compound  symmetry  system  functional  remark  result
alpha-alumina  -  O–O complex (O_i–O_i), net charge 0 e  DFT (r2SCAN)  -  O Bader charge (mean of 2 atoms, 1.3 Å from defect centre) -0.86 e; O Bader charge (mean of 2 atoms, 1.6 Å from defect centre) -0.86 e; Al Bader charge (mean of 2 atoms, 1.8 Å from defect centre) 2.50 e; Al Bader charge (mean of 2 atoms, 2.5 Å from defect centre) 2.50 e; O Bader charge (mean of 2 atoms, 2.6 Å from defect centre) -1.64 e; O Bader charge (mean of 2 atoms, 3.2 Å from defect centre) -1.66 e
hydroxyl-covered monoclinic HfO2(-111) with OH densities of 2.3 nm⁻² (terminal) and 2.3 nm⁻² (bridging)  -  surface O atom (bonded to 2 H and Hf; donating an H bond to O; 0.1 Å above the adsorbate-free surface's top heavy atom) beside intact adsorbed AlEt3, areal coverage of 0.76 per square nanometer  r2SCAN on r2SCAN+rVV10 geometries  a bond of the surface opens  ground-state QTAIM charge of O -1.32 e; O Bader charge (core-hole state, incl. hole charge) -0.95 e
C-type yttrium oxide  -  Sn on the Y site, charge +1, on the Y site with 6 O at 2.28 Å, atom: O with 1 Sn at 2.12 Å and 3 Y at 2.30 to 2.38 Å, 2.1 Å from the defect  DFT (r2SCAN)  -  O Bader charge q (ground state) -1.42 e; Bader charge difference Δq of O (defective minus pristine crystal) 0.05 e
cubic Sc2O3  Ia-3  vacancy of O next to a vacancy of O, charge 0, atom: O with 4 Sc at 2.10 to 2.15 Å, 2.7 Å from the defect  DFT (r2SCAN)  leaves out electrons in basins with no nucleus  O Bader charge q (ground state) -1.40 e; Bader charge difference Δq of O (defective minus pristine crystal) -0.02 e
dried amorphous SiO2 surface with strained, exposed Si and a free OH density of 1.4 nm⁻²  -  surface O atom (bonded to Si, and to Al of the adsorbate; 1.0 Å below the adsorbate-free surface's top heavy atom) beside reacted AlMe3 (split into C2H6Al (on O) and CH3 (on Si)), areal coverage of 0.69 per square nanometer  r2SCAN on r2SCAN+rVV10 geometries  one small patch, and a learned potential made the glass; the surface is metastable, as it has a lower form; other products may be lower  ground-state QTAIM charge of O -1.62 e; O Bader charge (core-hole state, incl. hole charge) -0.89 e
cuprite cuprous oxide  -  vacancy–N complex (V_O–N_O), charge -1, atom: O with 4 Cu at 1.84 to 1.95 Å, 3.4 Å from the defect  DFT (r2SCAN)  the vacancy's electrons may be shared out unevenly  O Bader charge q (ground state) -1.11 e; Bader charge difference Δq of O (defective minus pristine crystal) -0.01 e
an extra O atom in amorphous Ta75Si25  -  in one cell, at the most stable site, with nearby atoms Ta 2.07, Ta 2.11, Ta 2.12, Ta 2.14, Ta 2.15 Å away  DFT (r2SCAN)  a learned potential made the glass  Bader charge QB of oxygen -1.36 e; approximate volume change per added O atom 5.1 Å3; Δr_max over all host atoms (found for Ta) 0.40 Å
Ru(0001) surface with a 1/4 ML p(2×2) oxygen adlayer in hcp hollow sites  -  O atom (bonded to C and Al, and to Ru of the surface) of intact adsorbed AlMe2(OiPr), areal coverage of 0.99 per square nanometer  r2SCAN on r2SCAN+rVV10 geometries  -  ground-state QTAIM charge of O -1.27 e; O Bader charge (core-hole state, incl. hole charge) -0.79 e; extra electrons in the adsorbate's Bader volumes with the core hole relative to the ground state (overestimate of charge transfer) 0.37